First-principles data

At the r²SCAN + dilute-defect thermodynamics level, Ru2Si (Pnma) (0.2 at.% excess Ru) (remark: this method missed its lab check on diffusion in compounds; a lower path may exist) shows an apparent b-axis diffusion activation energy at 300 °C, Ru antisite–vacancy complex mechanism, formation plus migration of 5.06 eV, an apparent b-axis diffusion activation energy at 300 °C, Si antisite–vacancy complex mechanism, formation plus migration of 4.95 eV, a total effective activation energy along b for diffusion by vacancy pairs (divacancies) at 300 °C, formation plus migration of 5.16 eV and an effective activation energy for diffusion via Si interstitials along the b axis at 300 °C (formation + migration) of 4.48 eV.